Crystal & Space group & Method & Result \\
\hline
orthorhombic B1 Na2 O5 U1 & Cmcm & r2SCAN+U & average on-site IFC (Na) 41 N/m; average on-site IFC (U) 561 N/m; average on-site IFC (B) 623 N/m; average on-site IFC (O) 258 N/m \\
monoclinic F2 In1 & C2/m & r²SCAN & average on-site IFC (In) 191 N/m; average on-site IFC (F) 95 N/m \\
SrPdF5 & C2/c & r²SCAN & average on-site IFC (Sr) 117 N/m; average on-site IFC (Pd) 522 N/m; average on-site IFC (F) 110 N/m \\
orthorhombic B1 Ca1 Ga1 O4 & Ccc2 & r²SCAN & average on-site IFC (Ca) 130 N/m; average on-site IFC (Ga) 405 N/m; average on-site IFC (B) 629 N/m; average on-site IFC (O) 319 N/m \\